{"formula": "α-quartz germanium dioxide", "case": "defect pair of substitutional fluorine on the oxygen site and hydrogen at an interstitial site, charge +1, spin 1/2, about C1 symmetry, nucleus: O with 2 Ge at 1.75 to 1.76 Å, 1.76 Å from the atom with the most spin", "xc": "HSE06", "remark": "this charge is never the stable one", "Np↑ − Np↓ in the atom's PAW sphere [electrons]": 0.093}
{"formula": "alpha-alumina", "sg": "No. 167", "case": "substitutional ruthenium on the aluminum site, charge +2, spin 3/2, about C3 symmetry, nucleus: O with 1 Ru at 1.89 Å and 3 Al at 1.91 to 2.06 Å, 1.89 Å from the atom with the most spin, mean of 3 alike", "xc": "HSE06", "Np↑ − Np↓ in the atom's PAW sphere [electrons]": 0.139}
{"formula": "zircon-type hafnium silicate", "case": "defect pair of substitutional fluorine on the oxygen site and a vacant hafnium site, charge 0, spin 1/2, about C1 symmetry, nucleus: O with 1 Si at 1.69 Å and 1 Hf at 2.39 Å, with the most spin", "xc": "HSE06", "remark": "this charge is never the stable one", "Np↑ − Np↓ in the atom's PAW sphere [electrons]": 0.703}
{"formula": "monoclinic zirconia", "sg": "No. 14", "case": "defect pair of substitutional scandium on the zirconium site and substitutional tantalum on the zirconium site, charge +1, spin 1/2, about C1 symmetry, nucleus: O with 1 Sc at 2.14 Å and 2 Zr at 2.20 to 2.26 Å, with the most spin", "xc": "HSE06", "Np↑ − Np↓ in the atom's PAW sphere [electrons]": 0.667}
{"formula": "beta-gallium oxide", "case": "defect pair of substitutional iron on the gallium site and substitutional lithium on the gallium site, charge +1, spin 3, on the Ga site with 4 O at a mean 1.84 Å and the Ga site with 6 O at a mean 2.00 Å, about C1 symmetry, nucleus: O with 3 Ga at 1.85 to 2.01 Å, 5.79 Å from the atom with the most spin", "xc": "HSE06", "Np↑ − Np↓ in the atom's PAW sphere [electrons]": 0.136}
{"formula": "HfO2", "sg": "Pca21", "case": "Mg on Hf's site next to a vacancy of O, charge +1, spin 1/2, on the O site with 3 Hf at a mean 2.10 Å, about C1 symmetry, nucleus: O with 4 Hf at 2.14 to 2.21 Å, 2.69 Å from the atom with the most spin", "xc": "HSE06", "remark": "this charge is never the stable one; the electron may be partly the host's own", "Np↑ − Np↓ in the atom's PAW sphere [electrons]": 0.022}
{"formula": "wurtzite AlN", "sg": "P63mc", "case": "Ga on Al's site next to a vacancy of Al, charge -2, spin 1/2, about Cs symmetry, nucleus: N with 2 Al at 1.86 Å and 1 Ga at 1.92 Å, with the most spin", "xc": "HSE06", "Np↑ − Np↓ in the atom's PAW sphere [electrons]": 0.520}
{"formula": "cubic yttrium oxide", "case": "defect pair of substitutional fluorine on the oxygen site and a vacant yttrium site, charge -1, spin 1/2, on the Y site with 6 O at a mean 2.28 Å, about C1 symmetry, nucleus: O with 4 Y at 2.27 to 2.37 Å, 2.76 Å from the atom with the most spin", "xc": "HSE06", "remark": "this charge is never the stable one", "Np↑ − Np↓ in the atom's PAW sphere [electrons]": 0.037}
{"formula": "beta-Si3N4", "sg": "P63/m", "case": "Ir on Si's site, charge 0, spin 1/2, about Cs symmetry, nucleus: N with 2 Si at 1.69 to 1.71 Å and 1 Ir at 1.97 Å, 1.97 Å from the atom with the most spin, mean of 2 alike", "xc": "HSE06", "Np↑ − Np↓ in the atom's PAW sphere [electrons]": 0.051}
{"formula": "alpha-quartz SiO2", "sg": "P3221", "case": "S on O's site next to interstitial Cu, charge 0, spin 1/2, about C1 symmetry, nucleus: O with 2 Si at 1.61 to 1.66 Å, 2.86 Å from the atom with the most spin", "xc": "HSE06", "remark": "this charge is never the stable one", "Np↑ − Np↓ in the atom's PAW sphere [electrons]": 0.078}
{"formula": "HZO", "sg": "No. 7", "case": "substitutional tungsten on the hafnium site, polar orthorhombic phase, Hf and Zr in alternate (001) planes, charge -2, spin 1, about C1 symmetry, nucleus: O with 1 Hf at 2.03 Å, 2 Zr at 2.08 to 2.81 Å and 1 W at 2.10 Å, 2.1 Å from the atom with the most spin", "xc": "HSE06", "remark": "this charge is never the stable one", "Np↑ − Np↓ in the atom's PAW sphere [electrons]": 0.014}
{"formula": "hexagonal lanthanum oxide", "case": "substitutional chromium on the lanthanum site, charge +1, spin 1, about C3v symmetry, nucleus: O with 1 Cr at 1.77 Å and 3 La at 2.62 to 2.69 Å, 1.77 Å from the atom with the most spin, mean of 3 alike", "xc": "HSE06", "Np↑ − Np↓ in the atom's PAW sphere [electrons]": -0.003}
{"formula": "hexagonal boron nitride", "case": "defect pair of nitrogen on the boron site and nitrogen on the boron site, at the measured lattice, charge -1, spin 1/2, about C1 symmetry, nucleus: N with 3 N at 1.40 to 1.46 Å, part of the defect, 2.74 Å from the atom with the most spin", "xc": "HSE06", "remark": "a lower, rearranged state exists", "Np↑ − Np↓ in the atom's PAW sphere [electrons]": -0.002}
{"formula": "bixbyite indium oxide", "sg": "No. 206", "case": "defect pair of substitutional tin on the indium site and an oxygen interstitial, charge 0, spin 1/2, on the In site with 6 O at a mean 2.19 Å, about C1 symmetry, nucleus: O with 1 Sn at 2.04 Å, 1 In at 2.11 Å and 1 O at 2.14 Å, part of the defect and with the most spin", "xc": "HSE06", "remark": "this charge is never the stable one", "Np↑ − Np↓ in the atom's PAW sphere [electrons]": 0.511}
{"formula": "wurtzite gallium nitride", "sg": "No. 186", "case": "substitutional rhodium on the gallium site, charge 0, spin 1, about C3v symmetry, nucleus: N with 3 Ga at 1.96 Å and 1 Rh at 1.99 Å, 1.99 Å from the atom with the most spin", "xc": "HSE06", "Np↑ − Np↓ in the atom's PAW sphere [electrons]": -0.011}